First-principles data

clean W(110), surface W atom (bonded to 10 W, and to Cl and W of the adsorbate; 0.1 Å above the adsorbate-free surface's top heavy atom) beside reacted WOCl4 (split into ClOW (on W) and 3 × Cl (on W)), 0.88 nm⁻² coverage by r²SCAN on r²SCAN+rVV10 geometries (remark: other products may be lower) -> ground-state q_Bader(W) 0.26 e, QTAIM charge of W in the presence of the core hole, including the hole's charge -0.35 e